- W at the Σ5 (210)[001] symmetric tilt grain boundary of Rh (fcc), substituting for Rh, 1.24 solute atoms per nm²: r2SCAN shortest W-Rh distance 2.57 Å, Bader charge of the W solute 1.18 e, expansion normal to the boundary, relative to the clean one 0.01 Å